Calculated properties

Ba3Ag2 in R-3, rhombohedral, Au at the Ag position (AuAg), 1 in every 12 substituted | DFT-HSE06 | substitution energy -0.92 eV
ScAuZnIn in F-43m, cubic, (110) surface, 7.0-Å-thick slab | DFT-r2SCAN (remark: doubtful) | density of states within about 0.2 eV of the Fermi level 0.598 states/eV per atom
YRh2Ga2 in P4/nmm, tetragonal, (100) surface, 4.2-Å-thick slab | DFT-HSE06 (remark: doubtful: it includes the strain energy of another functional's geometry) | surface energy 1.42 J/m²
Ag2GeS2Te in Imm2, (100) surface, 4.1 Å film | DFT-PBEsol | surface energy 0.27 J/m²